alarsite (AlAsO4)
functional: DFT-PBEsol
lowest optical phonon at the zone centre (negative if imaginary): 45.91 cm⁻¹
mean electronic relative permittivity: 2.731
long-wavelength refractive index (mean over directions): 1.653
birefringence (extraordinary less ordinary index): 0.016
expt.: refractive index = 1.596 (trigonal, at 589.6 nm)